Simulation summary

reaction Rh(CH2CHCHCH2)(Cp)* → Rh(CH2CHCHCH2)* + (Cp)* on Rh(111); rev-vdW-DF2 (remark: this method missed its lab check; an adsorbate's ring lies on the surface, and has nearly left its metal; the saddle has no imaginary mode on a rigid slab); activation barrier from the adsorbed reactant 0.00 eV